Computed values

formula; space group; system; method; remark; result
monoclinic HfO2; P21/c; Si on Hf's site next to interstitial O, in its lowest form at each charge; HSE06; "the supercell may bias an open shell's anisotropy; not checked against measurements"; "rate of change of the formation energy with equibiaxial tensile strain in (001), charge +1, Fermi level at the top of the valence band 133 meV/%; first derivative of the defect formation energy with respect to tensile strain, [100] uniaxial stress, q = +1, Fermi level pinned at the top of the valence band 74 meV/%"
IGZO; P2/m; substitutional F impurity at the O site neighboring a F interstitial, with its cations ordered, in its lowest form at each charge; HSE06; "the supercell may bias an open shell's anisotropy; not checked against measurements"; "rate of change of the formation energy with equibiaxial tensile strain in (001), charge +1, Fermi level at the top of the valence band -151 meV/%; first derivative of the defect formation energy with respect to tensile strain, [100] uniaxial stress, q = +1, Fermi level pinned at the top of the valence band -40 meV/%"
α-Al2O3; R-3c; Si on Al's site next to interstitial H, in its lowest form at each charge; HSE06; "the supercell may bias an open shell's anisotropy; not checked against measurements"; "rate of change of the formation energy with equibiaxial tensile strain in (001), charge -1, Fermi level at the top of the valence band -360 meV/%; first derivative of the defect formation energy with respect to tensile strain, [100] uniaxial stress, q = -1, Fermi level pinned at the top of the valence band -126 meV/%"